Simulation summary

- trigonal KMnCrCl<sub>6</sub> in P-31c: r2SCAN+U+rVV10 K 3p orbital occupancy per atom 6.0, mean energy of the filled potassium 3p states measured from the valence band edge -11.97 eV, Mn 3d orbital occupancy per atom 5.2, mean energy of the filled manganese 3d states measured from the valence band edge -2.61 eV, Cr 3d orbital occupancy per atom 4.4, mean energy of the filled chromium 3d states measured from the valence band edge -2.58 eV
- NbNi3Au2 in Cmmm: r²SCAN L* 83, CIELAB a* (+ red, − green) -1, yellowness (b*) -3, chroma in the CIE L*a*b* colour space 3
- ScF3 in R-3c: r²SCAN average Bader charge of Sc 2.29 e, average Bader charge of F -0.76 e
- B2 YAu in Pm-3m: r²SCAN g(E<sub>F</sub>) 0.51 per eV per atom
- orthorhombic NiPdTe in Pnma: r²SCAN small-sphere absorption in water over the 400–700 nm range 20 μm²/μm³, small-sphere absorption in water over the 700–1350 nm range 5.2 μm²/μm³
- orthorhombic HfRuPtCu in Pmmm: r²SCAN bulk elastic modulus 214 GPa
- orthorhombic MgAg<sub>3</sub>Au<sub>2</sub> in Cmmm: r²SCAN L* 92, CIELAB a* (+ red, − green) 3, yellowness (b*) 8, chroma in the CIE L*a*b* colour space 8
- Ti2NbGe6 in C222: r²SCAN Ti 3d projected DOS at the Fermi level (states/eV per Ti atom) 0.72, Nb 4d projected DOS at the Fermi level (states/eV per Nb atom) 0.53, Ge 4s projected DOS at the Fermi level (states/eV per Ge atom) 0.018, Ge 4p projected DOS at the Fermi level (states/eV per Ge atom) 0.12
- LaAu2Ge2 in P4/nmm: r²SCAN worst-axis ρ<sub>0λ</sub> 33.3 ×10⁻¹⁶ Ω m²
- monoclinic GdRhBr<sub>6</sub> in C2: r2SCAN+rVV10 shifted to the HSE06 gap E<sub>onset</sub> (direct absorption, α = 1/μm) 3.10 eV, calculated E<sub>onset</sub> − E<sub>g</sub> 0.32 eV, E<sub>onset</sub> (direct absorption, α = 10/μm) 3.27 eV, optical absorption coefficient for vertical transitions at a wavelength of 589 nm 0.00 per μm, η<sub>max</sub> of an ideal 0.5 μm thick solar cell (direct transitions only) 3.3 %
- rhombohedral Zr<sub>2</sub>Mn<sub>3</sub>Ir in R-3m: r²SCAN DOS(E<sub>F</sub>) (with SOC) 0.81 per eV per atom, atomization energy per atom with SOC 5.01 eV per atom
- orthorhombic ordered Ba<sub>0.5</sub>Sr<sub>0.5</sub>Pd in Amm2: r²SCAN Ba 5d projected DOS at the Fermi level (states/eV per Ba atom) 0.14, Sr 4d projected DOS at the Fermi level (states/eV per Sr atom) 0.11, Pd 4d projected DOS at the Fermi level (states/eV per Pd atom) 0.054